Calculated properties

r2SCAN predicts that Co at the (21-31) TB in hcp Ru (one segregated atom for every 0.93 nm² of boundary) (remark: not checked against measurements; the host has moments that may be an artifact) has a ΔE_seg,FS from substitutional bulk Ru, solute in as-cleaved position, negative if bound of -0.58 eV. r²SCAN+rVV10//rev-vdW-DF2 gives CH3NHCHCH2* → CH3NHCCH2* + H* on Rh(111) (remark: the same calculation in rev-vdW-DF2 missed its lab check; the slab's lower magnetic state isn't used) an activation energy from the adsorbed reactant of 0.55 eV and an E_TS − E(gas-phase reactant) of -1.76 eV. LAK on r²SCAN geometries gives an O atom (neighbours Ga at 1.89 Å (which has 4 O), Ga at 1.90 Å (3 O), Zn at 2.22 Å (4 O), Zn at 2.32 Å (5 O); 2.78 Å from the defect) at an O vacancy (charge +1; the missing O was bonded to 2 Ga and 1 Zn; nearest metals Ga at 1.8 Å, Zn at 2.2 Å, Ga at 2.3 Å, Zn at 3.1 Å and Ga at 3.1 Å) in amorphous In-Ga-Zn oxide (In:Ga:Zn = 1:3:6) (remark: a learned potential made the glass; it may ionize in a larger cell; this form is never the stable one in HSE06) an atomic s spin population ρ_s in the PAW sphere of 0.009 electrons and a spin-up minus spin-down p occupancy of the atom's PAW sphere of 0.069 electrons. r2SCAN predicts that oxygen-site chlorine next to oxygen-site fluorine in monoclinic zirconium dioxide (P2_1/c) (minimum-energy configuration at every charge state) (remark: not checked against measurements) has a lowest principal elastic dipole moment at charge 0 (positive sign: defect expands the lattice) of 3.1 eV, an intermediate principal elastic dipole component, charge 0 (sign convention: positive = expansive) of 8.8 eV and a largest principal value of the elastic dipole tensor in charge state 0 (positive for lattice expansion) of 17.5 eV. r²SCAN+rVV10 gives an inhibitor layer of (diethylamino)trimethylsilane (bound by SiMe3(NEt2) + H* → SiC3H9* + C4H11N) on a-HfO2 with an OH site density of 6.7 sites/nm² (A = 1.19 nm², θ = 0.8 molecules nm⁻²) (remark: one patch of a glass that a learned potential made) an energy of the highest occupied electronic state of the slab with respect to the vacuum level of -5.68 eV and a conduction band minimum of the slab relative to vacuum of -1.40 eV. LDA on r²SCAN+rVV10 geometries predicts that a shorted parallel-plate capacitor made of (0001)-oriented WZ Al0.67Sc0.33N and (111)-oriented, titanium-terminated TiN electrodes (8 cation planes thick, ordered alloy with zigzag chains of the rarer cation, rock-salt TiN strained to fit the film, single domain, with 1/3 N added for each outermost cation at its top interface, polarized away from the top interface) (remark: not checked against measurements; the electrode is strained by up to 5.6%; an interface reacted; carriers spilled into the film in r2SCAN+rVV10, so barriers and fields reflect a pinned band edge, not the interface) has a through-thickness electric field in the film (positive along P, negative against it) of 11.1 MV/cm. r²SCAN+rVV10 gives a loss peak (mostly the bend of OH bonded to Si) in the infrared difference spectrum (after less before, reacting groups only, field normal to the surface, 20 cm-1 line width) of the step O-H* + Hf(NEtMe)4 → O-Hf(NEtMe)3* + HNEtMe on amorphous SiO2 with 4.1 OH per nm² (1.5 nm² cell) (remark: such values missed their lab check in r2SCAN+rVV10; one small patch, and a learned potential made the glass; the product may have lower forms) a vibrational frequency in the harmonic approximation of 1144 cm⁻¹. ωB97M-V//ωB97X-D3(BJ) gives gaseous Cr(CO)4 (name: tetracarbonylchromium) (remark: not checked against measurements) an E(neutral) − E(anion) with both at the neutral equilibrium geometry of 1.31 eV, an adiabatic electron affinity EA_ad of 1.51 eV and an anion vertical detachment energy of 1.76 eV. r2SCAN gives an O atom (bonded to 2 In and 1 Ga; 2.99 Å from the defect) at an O vacancy (charge +2; the missing O was bonded to 1 In, 1 Ga and 2 Zn; nearest metals Zn at 1.9 Å, In at 2.4 Å, Zn at 2.8 Å, Ga at 2.8 Å and Ga at 3.6 Å) in amorphous mixed oxide of indium, gallium and zinc in the atomic proportions 2:1:1 (remark: not checked against measurements; a learned potential made the glass; includes a lasting rearrangement of the glass; without the cell's charged background, about 0.2 eV higher per unit of positive charge; with the core hole its sign may differ) an initial-state contribution to the O 1s binding energy shift from the average over O atoms in the defect-free film of 0.42 eV and a defect-induced initial-state shift in the O 1s binding energy of the same atom of 0.20 eV. B2GP-PLYP-D3(BJ)//ωB97X-D3(BJ) predicts that the gas-phase dissociative electron attachment e⁻ + MoMeCl5 → MoCl5 + CH3⁻ (remark: not checked against measurements) has a thermochemical onset at 0 K of 0.66 eV. HSE06 on r²SCAN geometries gives an In atom (bonded to 5 O at 2.13 to 2.16 Å) in reduced-density amorphous InGaZnO4 (ρ = 4.75 g cm⁻³) (defect-free, melt-quenched sample 5) (remark: such values missed their lab check, which had only other elements; a learned potential made the glass) a C_Q (e²qQ/h) of ¹¹⁵In of 229 MHz. r²SCAN+rVV10 predicts that a single adatom of Cu on Mo(110) with one quarter of its top-layer sites taken by Sb (remark: a lower site may have been missed; the added element's arrangement is assumed) has a ΔE_ex (exchange with a surface atom) of -0.908 eV. a collision-limit estimate on PBE0-D3(BJ) predicts that the gas-phase reaction AsCl2(OtBu) → AsCl2 + OtBu (remark: not checked against measurements) has an upper bound on log10(k∞/s⁻¹) at 200 °C of -12.3, an upper bound on log10(k∞/s⁻¹) at 300 °C of -6.7 and an upper bound on log10(k∞/s⁻¹) at 400 °C of -2.8. PBE0-D3(BJ)//ωB97X-D3(BJ) gives the gas-phase dissociative electron attachment e⁻ + BEtCl2 → BEtCl⁻ + Cl (remark: not checked against measurements) a thermochemical onset at 0 K of 4.64 eV. optB86b-vdW predicts that a bilayer of α-In2Se3-type Ga2Se3 (fourfold side down) on α-In2Se3-type Ga2Se3 (fourfold side up) sliding from AcBbA BcCaB to AcBbA CaAbC stacking (stacking order: bottom → top, anions: uppercase) (remark: the same calculation in r2SCAN+rVV10 missed its lab check; sensitive to the choice of valence shells) has a Frenkel–Kontorova width of a shear-type domain wall of 3.77 nm. ωB97M-V/SMD//B3LYP-D4 predicts that the second transition state in the aqueous cleavage of the Sb-O bond of Sb(OH)2-OSb(OH)2 (a cluster model of the native oxide of a III-V compound of Sb) by HCl (3 further explicit waters, etchant at 1 mol/L, its parts already together, associative path; at this point: H transfer) has a WBI of the Sb–O bond to the leaving group of 0.50, an IAO-derived charge of the antimony center of 1.53 e and an IAO charge on the leaving O of -0.94 e. HISS gives nitrogen-site silicon in gallium(III) nitride (net magnetization 0 μB (q = +3), 1 μB (q = +2)) (remark: it has rearranged away from the named sites; one charge is never the lowest (negative U); the same atoms are lower as another defect; such values missed their lab check) a relaxation energy in charge state +3, from the equilibrium geometry of charge state +2 of 0.68 eV, a Huang–Rhys factor S for relaxation in charge state +3 from the geometry of charge state +2 of 22, a ħω_eff, charge state q = +3, along the +3/+2 configuration coordinate of 26 meV, a relaxation energy in charge state +2, from the equilibrium geometry of charge state +3 of 0.70 eV, a Huang–Rhys factor S for relaxation in charge state +2 from the geometry of charge state +3 of 22 and a ħω_eff, charge state q = +2, along the +3/+2 configuration coordinate of 26 meV. ωB97X-D3(BJ) gives gaseous GaH2(NH3)⁻ (singlet, in loosely held pieces, anion of: amminedihydridogallium) a vibrational zero-point energy of 1.249 eV, a lowest harmonic wavenumber ν̃_min of 106 cm⁻¹ and a highest harmonic frequency of 3598 cm⁻¹. DD-r²SCAN gives Ga on Si's site next to Pt on Si's site in diamond cubic Si (Fd-3m) (net spin 1 μB at charge 0 and 0 μB at charge -1) (remark: the spin is unsure) a (0/-1) defect level above the top of the valence band of 0.77 eV and a (0/-1) defect level below the bottom of the conduction band of 0.37 eV. HSE06 ΔSCF on r²SCAN+rVV10 geometries predicts that a Ru atom (in C5H5Ru; bonded to 5 C, and to 2 N of the surface) of the adsorbed product of the step N-H* + RuCp2 → N-Ru(C5H5)* + CpH on NH2/NH-terminated β-Si3N4(0001) with 6.0 NH2 nm⁻² and 6.0 NH nm⁻² (at a coverage of 0.67/nm²) (remark: its lab check passed, but had no case like this; its calibration, in a metal, may not carry over; the product may have lower forms; less sure for a transition metal in a compound) has an E_B(Ru 3d5/2) (adsorbate-free surface E_vac = 0, calibrated to one experimental line) of 284.46 eV. RPBE//rev-vdW-DF2 gives the reaction Al(N(CH3)2)(Me-amd)* → Al(N(CH3)2)* + Me-amd* on Al/Rh-terminated RhAl(110) (Me-amd: N,N'-dimethylacetamidinate) (remark: this method puts whole depositions too far uphill) a ΔE of reaction with adsorbates at infinite separation of 0.52 eV. r2SCAN predicts that a free-standing (110) slab, 0.76 nm thick, of copper (Fm-3m) (6 atomic planes, ordered array of 5.5 Cl adatoms per nm² on the upper surface, at 300 K, current flow in the [001] direction) (remark: not checked against measurements) has a ballistic Landauer conductance per width of 8.23 G₀/nm, a ballistic conductance per unit cross-sectional area of 0.841 ×10¹⁵ S/m², a ratio of ballistic conductance per cross-sectional area to that of the bulk of 0.760, a bulk-normalized conductivity (CRTA, same τ as bulk) of 0.575 and a ballistic conductance relative to the clean film along the same crystal direction of 0.800. DD-RSH-CAM gives tungsten-site manganese in tungstenite (tungsten disulphide) (P6_3/mmc) (remark: this method missed its lab check on levels) a zero-phonon line for electron capture in charge state 0 of 1.16 eV, a relaxation energy for electron capture in charge state 0 of 0.14 eV, an average vibrational quantum for electron capture by a centre of charge 0 of 18 meV, a lower bound on the Huang–Rhys factor S for electron capture in charge state 0 of 7.6, a classical electron capture barrier for charge state 0 of 1.84 eV and an emission maximum assuming radiative electron capture by a center of charge 0 of 1.02 eV. r2SCAN gives aluminum-site titanium next to the hydrogen interstitial in aluminum nitride (minimum-energy configuration at every charge state) (remark: not checked against measurements) a (0/-1) defect level above the top of the valence band of 3.80 eV, a pressure coefficient of ε(0/-1) − E_V of 17 meV/GPa and a pressure derivative of the (0/-1) level depth below the conduction-band minimum of 25 meV/GPa.